Computed values

Calculations on NaLi2AgSe2 (Ibam, no. 72) with r2SCAN meta-GGA yield an average volume per atom of 21.6 Å³/atom.